DFT results

Task: estimate the DFT (r2SCAN) result for LiEu$_{2}$ (I4/mmm).
Answer: number of 5d electrons per europium atom in filled states 1.5, europium 5d band centre (filled states only, Fermi level at zero) -0.86 eV, number of 4f electrons per europium atom in filled states 6.9 and europium 4f band centre (filled states only, Fermi level at zero) -0.46 eV

Q: What does DFT (r2SCAN) give for Y$_{5}$PdAu$_{4}$ (P4/mmm)?
A: The ΔH$_{f}$ is -0.91 eV per atom.

Task: estimate the DFT (r2SCAN) result for AgRhMo2O8 (P-3m1).
Answer: minimum molybdenum–oxygen bond distance d$_{min}$ 1.72 Å, minimum rhodium–oxygen bond distance d$_{min}$ 1.99 Å and minimum silver–oxygen bond distance d$_{min}$ 2.54 Å

Q: What does DFT (r2SCAN) give for Ba$_{7}$Sn$_{3}$O$_{2}$ (Cmmm)?
A: The density of states at the Fermi level with spin-orbit coupling is 0.22 per eV per atom.

Task: estimate the DFT (r2SCAN) result for MgAu6Ge (I4/mmm).
Answer: mean Bader atomic volume of magnesium 5.7 Å^3, mean Bader atomic volume of gold 20.3 Å^3 and mean Bader atomic volume of germanium 15.3 Å^3

Task: estimate the r2SCAN+rVV10 result for BaBiSb (P2$_{1}$/m).
Answer: Ba 5d partial density of states at the Fermi level per eV per Ba atom 0.065, Bi 6s partial density of states at the Fermi level per eV per Bi atom 0.008, Bi 6p partial density of states at the Fermi level per eV per Bi atom 0.069, Sb 5s partial density of states at the Fermi level per eV per Sb atom 0.016 and Sb 5p partial density of states at the Fermi level per eV per Sb atom 0.18

Q: What does r2SCAN+U+rVV10 give for K$_{2}$LiCrBr$_{6}$ (P-3m1)?
A: The energy separation to the next valence band of the same spin is 0.14 eV.

Task: estimate the r2SCAN+U result for Y2MgVO6 (P21/c).
Answer: bulk-to-shear modulus ratio 1.93, longitudinal wave speed c$_{L}$ 7.63 km/s, shear wave velocity 4.23 km/s, Debye-averaged speed of sound 4.71 km/s, Debye temperature (Θ$_{D}$) 629 K and theoretical minimum κ$_{L}$ 1.8 W/(m·K)